rev-vdW-DF2 run on tetragonal Ir3La2PtSn4 (space group P-4m2), neutral vacant La site, 30-atom cell finished: density of states within about 0.4 eV of the Fermi energy = 0.674 states/eV per atom
GGA-PBEsol run on monoclinic Al2Ge2O7 (space group P21/c) finished: electron band mass = 0.37 m_0
optB88-vdW run on tetragonal BFeSr(100) (space group P4/nmm), 3.7 Å film (remark: doubtful: it includes the strain energy of another functional's geometry) finished: surface formation energy = 1.50 J m-2
r²SCAN run on monoclinic BiTa5 (space group P2/m) finished: density of states within about 0.4 eV of the Fermi energy = 0.655 states/eV per atom
GGA-PBEsol run on Ba6Ni2S7O (space group C2) (remark: doubtful: the cell and its end members may not have kept one structure) finished: mixing enthalpy with respect to R-3c Ba3NiO4 and R-3c Ba3NiS4 = 32.89 meV/atom
GGA-PBEsol run on AgIn5Mg4, (110)-cut slab, about 9 Å thick, with Sn for the outermost In finished: mean NN distance = 3.032 Å, geometric thickness (center to center of the outermost atoms) = 6.960 Å
r²SCAN+rVV10 run on trigonal Al3CuY2 (space group P3m1), substitutional Zn on the Cu site, 1 in 4 finished: substitution energy E_sub = -0.44 eV
r²SCAN+rVV10 run on PtAgCu2 (space group P4/mmm), Ni substituting for Ag, 1 in 8 finished: density of states within about 0.4 eV of the Fermi energy = 0.435 states/eV per atom
GGA-PBEsol run on monoclinic CGd3I3 (space group P21/m), substitutional Y on the Gd site (3-fold site), 1 in 12 finished: substitution energy E_sub = -0.04 eV
GGA-PBEsol run on trigonal Au3BiIn3Sb2 (space group P3m1), substitutional Hg on the Au site (next to 4 In and 4 Sb), 1 in 12 finished: density of states within about 0.4 eV of the Fermi energy = 0.431 states/eV per atom
SevenNet-l3i5 (machine-learned potential) run on scheelite-type calcium molybdate(001) (space group I41/a), 5.7 Å film finished: surface formation energy = 0.36 J m-2
MACE-MPA-0 (machine-learned potential) run on tetragonal Cu4RbSe3 (space group P4/mmm), substitutional Au on the Cu site, 1 in 16 finished: substitution energy E_sub = 0.40 eV
MACE-MPA-0 (machine-learned potential) run on filled β-Mn-type Mo3NPt2 finished: formation energy = -0.38 eV/atom
r²SCAN run on La3Rh2Pt7 (space group C2/m), neutral Pt vacancy (6-fold site), 36-atom cell, from the pure elements finished: formation energy E_f = 2.10 eV
r²SCAN+SOC run on orthorhombic CuIr2Sc3 (space group Cmmm), neutral vacant Sc site (14-fold site), 24-atom cell finished: density of states within about 0.4 eV of the Fermi energy = 0.478 states/eV per atom
GGA-PBEsol run on rhombohedral Ba2O6SrU (space group R-3), neutral Sr-on-Ba antisite defect, 30-atom cell finished: average nearest-neighbor outward relaxation at the defect site = -0.145 Å, greatest distance moved by any host atom = 0.151 Å
SCAN run on monoclinic Bi2SSb2Te5 (space group Cm), two-dimensional crystal, 1 layer finished: IP = 5.17 eV
HSE run on monoclinic Ca3SrZn8 (space group Cm), neutral vacant Zn site (site 2 of 4), 36-atom cell, from the pure elements (remark: doubtful: it includes the strain energy of another functional's geometry) finished: formation energy E_f = 1.13 eV
r²SCAN run on Mg2PbMnO6 (space group R3), Sb substituting for Pb, 1 in 4 finished: lattice parameter a = 5.172 Å, unit-cell edge length c = 13.86 Å, average of the 6 shortest interatomic distances from the doping site = 2.021 Å, relative change in mean atomic volume = -0.446 %
HSE run on monoclinic Ge4S2SnTe3 (space group Cm) finished: calculated largest Eg near the Fermi energy = 0.605 eV, calculated HOMO-LUMO gap = 0.605 eV
r²SCAN run on tetragonal SnTa2(100) (space group I4/mmm), 8.8 Å film finished: calculated band-gap energy = 0.00 eV
HSE run on tetragonal AlInN4Sc2(110) (space group P4/mmm), 8.9 Å film finished: IP = 4.39 eV
GGA-PBEsol run on tetragonal Co5Pt2Rh (space group I4/mmm), neutral Rh-on-Co antisite defect (next to 8 Co and 4 Pt), 32-atom cell, from the pure elements finished: formation energy E_f = 0.13 eV
DFT-LDA run on WRhNi6 (space group I4/mmm), (100) surface, 3.6 Å film finished: magnetic moment = 0.08 μB/atom